Computed values

copper manganese tungsten telluride Cu2MnWTe5 [C2]
functional: r²SCAN+rVV10
remark: with spin-orbit coupling
ΔE vs. competing phases: 53 meV per atom

1T-Sc2CCl2 [P-3m1]
functional: r2SCAN
magnetic moment: 0.0 μB per atom

chromium manganese iron carbide CrMnFeC [Pna21]
functional: r2SCAN
mean atomic volume: 10 A^3/atom

copper aluminum tin fluoride CuAlSnF7 [P212121]
functional: r²SCAN+rVV10
calculated E_g: 1.4 eV

nickel hafnium oxide Ni2HfO4 [Cmcm]
functional: r²SCAN+U
maximum magnetic moment on an individual atom: 1.66 Bohr magnetons
μ_0M_s: 0.00 T
energy of the lowest non-ferromagnetic order relative to the ferromagnetic state: -66 meV per magnetic atom

Si3O5NH [Fmm2]
functional: r²SCAN+rVV10
calculated density: 1.84 g/cc
atomization energy per atom: 6.04 eV/atom

LiNiPO4 [Cc]
functional: r²SCAN+U
magnetic moment: 0.0 μB per atom

Cs3FeI5 [I4/mcm]
functional: r²SCAN+U+rVV10
remark: the magnetic order is undecided
magnetic moment: 0.4 μB per atom

scandium zirconium nitride Sc3ZrN [Cm]
functional: r2SCAN
mean atomic volume: 19 A^3/atom

PbTiO4 [C2/c]
functional: r²SCAN+rVV10
magnetic moment: 0.0 μB per atom

Ca-Ru-Cu compound Ca3RuCu2 [P21/m]
functional: r2SCAN
mean atomic volume: 24 A^3/atom

LiAlCr4O6 [C222]
functional: r²SCAN+U
calculated density: 4.20 g/cc
ΔE vs. competing phases: 84 meV per atom

Sc-Fe-Al compound ScFe2Al4 [I4/mmm]
functional: revTPSS
remark: the magnetic order is undecided
maximum magnetic moment on an individual atom: 1.68 Bohr magnetons
μ_0M_s: 0.38 T
abs((N_↑ − N_↓)/(N_↑ + N_↓)) at E_F: 23 %
energy of the lowest non-ferromagnetic order relative to the ferromagnetic state: 2 meV per magnetic atom

Mn-Fe-Ir compound Mn5FeIr3 [Cmcm], (110) slab
functional: r2SCAN
work function: 4.0 eV

bismuth platinum oxide Bi2PtO6 [P321]
functional: r²SCAN+rVV10
heat of formation: -1.0 eV/atom

La3CuO4N [C2/m]
functional: r2SCAN
calculated density: 6.90 g/cc
atomization energy per atom: 6.18 eV/atom